Simulation summary

Task: estimate the PET-OMat-S (machine-learned potential) result for Ir2PtNiSi4 (Amm2) (remark: without LO-TO splitting).
Answer: highest-frequency Γ mode without LO–TO splitting 416 1/cm

Q: What does PET-OMAD-S (machine-learned potential) give for ordered Sr₀.₅Ca₀.₅Se₂ (P4/nbm) (remark: without LO-TO splitting)?
A: The highest-frequency Γ mode without LO–TO splitting is 255 1/cm.

Q: What does PET-OMAD-S (machine-learned potential) give for Ga₄Al₃InAs₆P₂ (Cm) (remark: without LO-TO splitting)?
A: The highest-frequency Γ mode without LO–TO splitting is 395 1/cm.

Q: What does SevenNet-l3i5+D3(BJ) (machine-learned potential) give for Cu₅FCl₄ (I4/mmm) (remark: without LO-TO splitting)?
A: The highest-frequency Γ mode without LO–TO splitting is 260 1/cm.

Task: estimate the PET-OMAD-S (machine-learned potential) result for HfScZn₄ (P6₃mc) (remark: without LO-TO splitting).
Answer: highest-frequency Γ mode without LO–TO splitting 264 1/cm

Task: estimate the PET-MAD-S 1.6 (machine-learned potential) result for Nb₂GaSn₃ (Fdd2) (remark: without LO-TO splitting).
Answer: highest-frequency Γ mode without LO–TO splitting 254 1/cm

Task: estimate the MACE-MPA-0 (machine-learned potential) result for MgGe2O5 (Cmcm) (remark: without LO-TO splitting).
Answer: highest-frequency Γ mode without LO–TO splitting 811 1/cm

Task: estimate the EAM (force field) result for CoNi4Al5 (P3m1) (remark: doubtful: it relaxed to a cell whose proportions differ from the given one's by over 8%; without LO-TO splitting).
Answer: highest-frequency Γ mode without LO–TO splitting 309 1/cm

Task: estimate the PBEsol result for CuAlF₄ (P-43m) (remark: without LO-TO splitting).
Answer: highest-frequency Γ mode without LO–TO splitting 744 1/cm

Task: estimate the PBEsol result for Ag₅Ge (R32) (remark: without LO-TO splitting).
Answer: highest-frequency Γ mode without LO–TO splitting 177 1/cm

Q: What does rVV10 give for C₆H₉GaF₃NO (P2₁/c) (remark: without LO-TO splitting)?
A: The highest-frequency Γ mode without LO–TO splitting is 3493 1/cm.

Q: What does PBEsol give for Ca₃YPt₄ (I4/mmm) (remark: without LO-TO splitting)?
A: The highest-frequency Γ mode without LO–TO splitting is 260 1/cm.

Q: What does HSE06 give for Hg₂PoTe (P4/mmm) (uniaxial strain ε = +3% along [110]) (remark: without LO-TO splitting)?
A: The highest-frequency Γ mode without LO–TO splitting is 104 1/cm.

Q: What does PET-OMat-S (machine-learned potential) give for CaV₂Se₄ (C2/m) (remark: without LO-TO splitting)?
A: The highest-frequency Γ mode without LO–TO splitting is 293 1/cm.

Q: What does r2SCAN give for vacancy-ordered double perovskite Rb2PtCl6 (Fm-3m) (+1% biaxial strain in the (001) plane, other dimensions held) (remark: without LO-TO splitting)?
A: The highest-frequency Γ mode without LO–TO splitting is 336 1/cm.

Task: estimate the EAM (force field) result for Ti₃Pb (Pm-3m) (remark: without LO-TO splitting).
Answer: highest-frequency Γ mode without LO–TO splitting 190 1/cm

Q: What does rVV10 give for TaPt₄Se₈Te₂ (P3m1) (remark: without LO-TO splitting)?
A: The highest-frequency Γ mode without LO–TO splitting is 212 1/cm.

Task: estimate the Stillinger-Weber (force field) result for Cd₄HgZnTe₆ (P3m1) (remark: without LO-TO splitting).
Answer: highest-frequency Γ mode without LO–TO splitting 260 1/cm

Task: estimate the PET-OMat-S (machine-learned potential) result for La₅Ag₂Sn (I4/mcm) (remark: without LO-TO splitting).
Answer: highest-frequency Γ mode without LO–TO splitting 108 1/cm

Task: estimate the PET-OMAD-S (machine-learned potential) result for LuIrAl (P-62m) (-1.2% biaxial strain in the (0001) plane) (remark: without LO-TO splitting).
Answer: highest-frequency Γ mode without LO–TO splitting 360 1/cm

Task: estimate the PET-OMat-S (machine-learned potential) result for InHfTi2N4 (P2/m) (remark: without LO-TO splitting).
Answer: highest-frequency Γ mode without LO–TO splitting 550 1/cm

Task: estimate the MACE-MPA-0 (machine-learned potential) result for Ti₅Pb₄ (I4/mmm) (remark: without LO-TO splitting).
Answer: highest-frequency Γ mode without LO–TO splitting 200 1/cm

Task: estimate the r2SCAN result for AgAlGeSe₄ (I-4) (remark: without LO-TO splitting).
Answer: highest-frequency Γ mode without LO–TO splitting 364 1/cm

Task: estimate the SevenNet-l3i5 (machine-learned potential) result for Cd₃Be₂Te₅ (R3m) (remark: without LO-TO splitting).
Answer: highest-frequency Γ mode without LO–TO splitting 445 1/cm